Simulation summary

amorphous InGaZnO4 quenched at 3 K/ps, O atom (bonded to 2 In and 1 Ga; 2.67 Å from the defect) at interstitial H (charge -1; as a hydroxyl; nearest metals Zn at 2.3 Å, Ga at 2.3 Å, In at 2.5 Å, Ga at 2.8 Å and In at 2.8 Å)
functional: HSE06 on r2SCAN geometries
remark: such values missed their lab check; a learned potential made the glass; it may ionize in a larger cell; metals trap two of the electrons, and in HSE06 such forms are almost never as stable as charge +1
nuclear quadrupole coupling constant C_Q of ¹⁷O: 5.24 MHz

In-Ga-Zn oxide (amorphous, 4:2:3 metal atomic ratio), O atom (bonded to 2 In and 2 Zn at 2.00 to 2.21 Å), defect-free, quenched sample 1
functional: DFT (r2SCAN)
remark: such values missed their lab check; a learned potential made the glass
nuclear quadrupole coupling constant C_Q of ¹⁷O: 2.80 MHz
EFG asymmetry parameter η: 0.84

In-Ga-Zn oxide (amorphous, 2:1:3 metal atomic ratio), O atom (of a hydroxyl; neighbours Zn at 1.98 Å (which has 4 O), In at 2.16 Å (5 O), Zn at 2.33 Å (4 O); H at 1.014 Å; 1.01 Å from the defect) at an O vacancy holding two H (charge +2; as one H on metal and a hydroxyl; the missing O was bonded to 1 In and 2 Zn; nearest metals Zn at 1.9 Å, In at 2.2 Å, Zn at 2.4 Å, In at 3.1 Å and Zn at 3.6 Å)
functional: HSE06 on r2SCAN geometries
remark: such values missed their lab check; a learned potential made the glass
nuclear quadrupole coupling constant C_Q of ¹⁷O: -3.68 MHz
EFG asymmetry parameter η: 0.67

amorphous In-Ga-Zn oxide (In:Ga:Zn = 2:3:1), O atom (bonded to 2 Ga and 1 Zn; 2.57 Å from the defect) at an O vacancy holding one H (charge -1; as H on metal; the missing O was bonded to 1 In, 2 Ga and 1 Zn; nearest metals Zn at 1.5 Å, Ga at 1.8 Å, Ga at 2.1 Å, Zn at 2.6 Å and In at 3.6 Å)
functional: LAK on r2SCAN geometries
remark: such values missed their lab check; a learned potential made the glass; metals trap two of the electrons, and in HSE06 such forms are almost never as stable as charge +1; the sign means little, as η is near 1
nuclear quadrupole coupling constant C_Q of ¹⁷O: 2.99 MHz

non-crystalline In-Ga oxide of metal composition In:Ga = 1:1, O atom (bonded to 3 In and 1 Ga; 3.38 Å from the defect) at interstitial H (charge -1; as H on metal; nearest metals Ga at 1.7 Å, In at 2.0 Å, In at 2.7 Å, Ga at 3.0 Å and In at 3.6 Å)
functional: HSE06 on r2SCAN geometries
remark: such values missed their lab check; a learned potential made the glass; usually not the lowest form at this charge
nuclear quadrupole coupling constant C_Q of ¹⁷O: -1.03 MHz

In-Ga-Zn oxide (amorphous, 2:1:2 metal atomic ratio), O atom (bonded to 1 In and 3 Zn; 3.69 Å from the defect) at interstitial H (charge -1; as a hydroxyl; nearest metals Zn at 2.3 Å, Zn at 2.4 Å, In at 2.5 Å, In at 2.7 Å and In at 3.3 Å)
functional: HSE06 on r2SCAN geometries
remark: such values missed their lab check; a learned potential made the glass; metals trap two of the electrons, and in HSE06 such forms are almost never as stable as charge +1; includes a lasting rearrangement of the glass
nuclear quadrupole coupling constant C_Q of ¹⁷O: -2.07 MHz

In-Ga-Zn oxide (amorphous, 2:2:1 metal atomic ratio), O atom (bonded to 2 In and 1 Ga at 1.88 to 2.18 Å), defect-free, quenched sample 3
functional: LAK on r2SCAN geometries
remark: such values missed their lab check; a learned potential made the glass
nuclear quadrupole coupling constant C_Q of ¹⁷O: 4.07 MHz

amorphous In-Ga-Zn oxide (In:Ga:Zn = 10:1:1), O atom (bonded to 4 In; 3.87 Å from the defect) at an O vacancy holding two H (charge +2; as one H on metal and a hydroxyl; the missing O was bonded to 3 In and 1 Zn; nearest metals In at 1.9 Å, In at 2.3 Å, Zn at 2.6 Å, In at 2.8 Å and In at 3.4 Å)
functional: LAK on r2SCAN geometries
remark: such values missed their lab check; a learned potential made the glass
nuclear quadrupole coupling constant C_Q of ¹⁷O: 1.87 MHz

amorphous In2O3, O atom (bonded to 4 In; 3.12 Å from the defect) at interstitial H (charge -1; as H on metal; nearest metals In at 1.8 Å, In at 2.0 Å, In at 2.5 Å, In at 3.3 Å and In at 3.7 Å)
functional: HSE06 on r2SCAN geometries
remark: such values missed their lab check; a learned potential made the glass; usually not the lowest form at this charge
nuclear quadrupole coupling constant C_Q of ¹⁷O: 2.53 MHz

amorphous In-Ga-Zn oxide (In:Ga:Zn = 1:1:2), O atom (bonded to 2 In and 2 Zn; 3.01 Å from the defect) at an O vacancy (charge +2; the missing O was bonded to 2 In and 2 Zn; nearest metals Zn at 1.7 Å, In at 2.6 Å, Ga at 3.0 Å, Zn at 3.1 Å and Zn at 3.2 Å)
functional: DFT (r2SCAN)
remark: such values missed their lab check; a learned potential made the glass; includes a lasting rearrangement of the glass
nuclear quadrupole coupling constant C_Q of ¹⁷O: -1.79 MHz
EFG asymmetry parameter η: 0.81

amorphous In-Ga-Zn oxide (In:Ga:Zn = 2:1:1), O atom (bonded to 3 In; 3.97 Å from the defect) at an O vacancy holding two H (charge +2; as one H on metal and a hydroxyl; the missing O was bonded to 1 In, 1 Ga and 2 Zn; nearest metals In at 1.8 Å, Zn at 2.0 Å, Zn at 2.2 Å, Ga at 2.4 Å and Zn at 3.6 Å)
functional: DFT (r2SCAN)
remark: such values missed their lab check; a learned potential made the glass
nuclear quadrupole coupling constant C_Q of ¹⁷O: 5.19 MHz
EFG asymmetry parameter η: 0.44

amorphous In-Zn oxide (In:Zn = 1:1), O atom (bonded to 3 In and 1 Zn; 2.59 Å from the defect) at interstitial H (charge -1; as H on metal; nearest metals Zn at 1.6 Å, In at 1.9 Å, Zn at 2.4 Å, Zn at 2.7 Å and In at 2.8 Å)
functional: DFT (r2SCAN)
remark: such values missed their lab check; a learned potential made the glass; usually not the lowest form at this charge
nuclear quadrupole coupling constant C_Q of ¹⁷O: 2.27 MHz
EFG asymmetry parameter η: 0.49

In-Ga-Zn oxide (amorphous, 3:1:2 metal atomic ratio), O atom (of a hydroxyl; neighbours Zn at 2.01 Å (which has 6 O), In at 2.18 Å (5 O), In at 2.36 Å (6 O); H at 0.967 Å; 0.97 Å from the defect) at interstitial H (charge +1; as a hydroxyl; nearest metals Zn at 2.4 Å, In at 2.5 Å, Ga at 2.6 Å, Ga at 2.9 Å and In at 2.9 Å)
functional: HSE06 on r2SCAN geometries
remark: such values missed their lab check; a learned potential made the glass; includes a lasting rearrangement of the glass
nuclear quadrupole coupling constant C_Q of ¹⁷O: -6.34 MHz
EFG asymmetry parameter η: 0.71

In-Ga-Zn oxide (amorphous, 3:2:1 metal atomic ratio), O atom (bonded to 2 In and 1 Ga at 1.90 to 2.13 Å), defect-free, quenched sample 1
functional: LAK on r2SCAN geometries
remark: such values missed their lab check; a learned potential made the glass
nuclear quadrupole coupling constant C_Q of ¹⁷O: 4.34 MHz

non-crystalline Ga-Zn oxide of metal composition Ga:Zn = 1:5, O atom (bonded to 1 Ga and 3 Zn at 1.91 to 2.03 Å), defect-free, quenched sample 1
functional: HSE06 on r2SCAN geometries
remark: such values missed their lab check; a learned potential made the glass
nuclear quadrupole coupling constant C_Q of ¹⁷O: -1.91 MHz

amorphous Ga2O3, O atom (bonded to 4 Ga; 2.65 Å from the defect) at interstitial H (charge -1; as H on metal; nearest metals Ga at 1.6 Å, Ga at 2.0 Å, Ga at 2.7 Å, Ga at 2.8 Å and Ga at 3.2 Å)
functional: LAK on r2SCAN geometries
remark: such values missed their lab check; a learned potential made the glass; usually not the lowest form at this charge; the sign means little, as η is near 1
nuclear quadrupole coupling constant C_Q of ¹⁷O: -2.74 MHz

non-crystalline In-Zn oxide of metal composition In:Zn = 1:3, O atom (bonded to 1 In and 3 Zn; to 1 In and 4 Zn without the defect; 3.22 Å from the defect) at an O vacancy holding one H (charge -1; as H on metal; the missing O was bonded to 1 In and 3 Zn; nearest metals Zn at 1.5 Å, Zn at 1.7 Å, Zn at 1.8 Å, Zn at 2.6 Å and Zn at 2.9 Å)
functional: HSE06 on r2SCAN geometries
remark: such values missed their lab check; a learned potential made the glass; metals trap two of the electrons, and in HSE06 such forms are almost never as stable as charge +1
nuclear quadrupole coupling constant C_Q of ¹⁷O: -3.50 MHz

non-crystalline In-Ga oxide of metal composition In:Ga = 1:5, O atom (bonded to 3 Ga; 3.98 Å from the defect) at interstitial H (charge -1; as H on metal; nearest metals Ga at 1.7 Å, Ga at 1.8 Å, Ga at 2.3 Å, Ga at 2.8 Å and In at 3.3 Å)
functional: HSE06 on r2SCAN geometries
remark: such values missed their lab check; a learned potential made the glass; usually not the lowest form at this charge
nuclear quadrupole coupling constant C_Q of ¹⁷O: 5.63 MHz